First-principles data

clean Mo(110), ethanethiol adsorbed, 1.12 nm² supercell
functional: transition-state theory on rev-vdW-DF2//r2SCAN+rVV10
remark: this method missed its lab check on desorption
molecular desorption activation energy from the local Arrhenius slope at 250 °C: 1.64 eV
log10 of the first-order rate constant for molecular desorption in s⁻¹ at 150 °C: -2.2
log10 of the first-order rate constant for molecular desorption in s⁻¹ at 250 °C: 1.5
log10 of the first-order rate constant for molecular desorption in s⁻¹ at 350 °C: 4.0
log10 of the first-order rate constant for molecular desorption in s⁻¹ at 450 °C: 5.8

Ir(111), with a quarter layer of O in fcc hollows (2×2), surface Ir atom (bonded to 9 Ir, and to O of the adsorbate; 1.2 Å below the adsorbate-free surface's top heavy atom) beside intact adsorbed Mo(CO)6, coverage 0.98 per nm²
functional: r2SCAN+rVV10
remark: partly dissociated, with a bond stretched by over 18%; at best metastable, as a reacted form is lower; a bond of the surface opens
shortest Ir–Ir bond length: 2.67 Å
longest Ir–Ir bond length: 2.74 Å
distance from surface Ir to the bonded O atom of the adsorbate: 2.31 Å